trigonal ordered SnMoS$_{0.5}$Se$_{3.5}$ (space group P3m1), +1.6% (11$\bar{2}$0) biaxial strain by rev-vdW-DF2 => strain normal to the (11-20) plane -0.671 %
4H-SiC, -1% (11$\bar{2}$0) biaxial strain by DFT-PBEsol => strain normal to the (11-20) plane 0.370 %
trigonal NiMn$_{2}$S$_{2}$Se (space group P3m1), -1% (11$\bar{2}$0) biaxial strain by DFT-PBEsol (remark: doubtful) => strain normal to the (11-20) plane 0.710 %
InScZnO4 (space group R3m), +0.8% biaxial strain in the (11-20) plane by DFT-PBEsol => strain normal to the (11-20) plane -0.795 %
hexagonal Al$_{3}$Zr$_{3}$C$_{5}$ (space group P6$_{3}$/mmc), -3.6% (11$\bar{2}$0) biaxial strain by DFT-PBEsol => strain normal to the (11-20) plane 2.086 %
trigonal MoNb$_{2}$ZrN$_{4}$ (space group P$\bar{3}$m1), -2% (11$\bar{2}$0) biaxial strain by DFT-PBEsol => strain normal to the (11-20) plane 1.828 %
trigonal Al$_{6}$Zr$_{10}$O (space group P$\bar{3}$1m), -1.2% (11$\bar{2}$0) biaxial strain by DFT-PBE => strain normal to the (11-20) plane 0.916 %
trigonal ordered Sn$_{0.375}$Si$_{0.125}$Ge$_{0.5}$ (space group P3m1), -1.5% (11$\bar{2}$0) biaxial strain by DFT-PBE => strain normal to the (11-20) plane 1.517 %
hexagonal ordered ZrTa$_{0.5}$Nb$_{0.5}$N$_{2}$ (space group P$\bar{6}$m2), -0.75% (11$\bar{2}$0) biaxial strain by DFT-PBE => strain normal to the (11-20) plane 0.492 %
SiGe (space group R3m), -3% biaxial strain in the (11-20) plane by DFT-PBEsol => strain normal to the (11-20) plane 1.836 %
trigonal Zn$_{3}$CdMg$_{2}$Se$_{6}$ (space group P3m1), +0.5% (11$\bar{2}$0) biaxial strain by DFT-PBEsol => strain normal to the (11-20) plane -0.476 %
hexagonal ordered TiSi$_{0.5}$Ge$_{0.5}$ (space group P$\bar{6}$m2), -2% (11$\bar{2}$0) biaxial strain by DFT-PBEsol => strain normal to the (11-20) plane 3.377 %
trigonal Sn$_{3}$Ag$_{2}$Au$_{3}$Pd$_{4}$ (space group P$\bar{3}$m1), +1.2% (11$\bar{2}$0) biaxial strain by DFT-r2SCAN => strain normal to the (11-20) plane -1.453 %
trigonal Mo$_{3}$TiCN$_{3}$ (space group P3m1), -2.25% (11$\bar{2}$0) biaxial strain by DFT-r2SCAN => strain normal to the (11-20) plane 1.655 %
trigonal ordered W$_{0.5}$Mo$_{0.5}$N (space group P$\bar{3}$m1), +1% (11$\bar{2}$0) biaxial strain by DFT-PBEsol => strain normal to the (11-20) plane -0.736 %
layered NbLiO$_{2}$, -1% (11$\bar{2}$0) biaxial strain by DFT-PBEsol => strain normal to the (11-20) plane 0.379 %